Calculated properties

LaCu2(0001) (P6/mmm)/YOF(0001) (R-3m) | r2SCAN+rVV10 with HSE06 band edges (remark: this method failed a lab check: a barrier's change between two metals on one substrate) | n-type barrier height: 2.80 eV | p-type barrier height: 3.86 eV
interface between Hf(0001) and NaCl(110) | r2SCAN+rVV10 with HSE06 band edges | n-type barrier height: 1.33 eV
interface between Re(0001) and LiF(001) | r2SCAN+rVV10 (remark: this method failed a lab check: a work of adhesion's change between two substrates) | interfacial work of separation: 0.42 J m-2 | work of adhesion (limited to the metal's work of cohesion): 0.42 J m-2 | angle of contact: 150 °
InAs(100) (F-43m) with a CdZnTe2(001) (P-4m2) [zincblende (100)] overlayer, fit 3 | hybrid DFT (HSE06) (remark: not checked against measurements) | valence-band edge of CdZnTe2 above that of InAs: 0.14 eV | conduction-band edge of CdZnTe2 above that of InAs: 1.39 eV
Ca(OH)2(0001) (P-3m1)/Co(0001) (P6_3/mmc) | r2SCAN+rVV10 (remark: this method missed its lab check) | out-of-plane ε∞ of the film: 2.49
β-Ga2O3(001) with an YSi overlayer | DFT (r2SCAN) | interfacial energy: -3.53 J m-2
YPd3(111) (Pm-3m)/Ti2Se(010) (Pnnm) | r2SCAN+rVV10 | interfacial work of separation: 2.67 J m-2 | shortest interatomic distance across the interface: 2.34 Å | contact potential difference Φ(YPd3) − Φ(Ti2Se): 0.40 eV
interface between RuAl(110) and Ta3N5(011) | r2SCAN+rVV10 (remark: this method failed its lab check) | interfacial work of separation: 1.99 J m-2 | work of adhesion (limited to the metal's work of cohesion): 1.99 J m-2 | angle of contact: 105 °
In0.0625Al0.9375As0.25Sb0.75/Al0.5Ga0.5Sb heterojunction, coherently strained to (001)-oriented Al0.25Ga0.75Sb | HSE06 + SOC | conduction-band edge of Al0.5Ga0.5Sb above that of In0.0625Al0.9375As0.25Sb0.75: 0.060 eV | valence-band edge of In0.0625Al0.9375As0.25Sb0.75 above that of Al0.5Ga0.5Sb: -0.280 eV | calculated band gap Eg of In0.0625Al0.9375As0.25Sb0.75: 1.406 eV | calculated band gap Eg of Al0.5Ga0.5Sb: 1.187 eV
c-BN(001) with a VH2 overlayer | r2SCAN with HSE06 band edges (remark: this method failed its lab check) | n-type barrier height: 2.28 eV | p-type barrier height: 3.50 eV
YB12 on H-terminated diamond(001) | r2SCAN with HSE06 band edges (remark: this method failed its lab check) | n-type barrier height: 4.47 eV | p-type barrier height: 0.82 eV
Immm V3B4(001) on I4/m Ga2Te5(121) | r2SCAN+rVV10 with HSE06 band edges (remark: this method failed a lab check: a barrier's change between two metals on one substrate) | n-type barrier height: 0.17 eV | p-type barrier height: 1.33 eV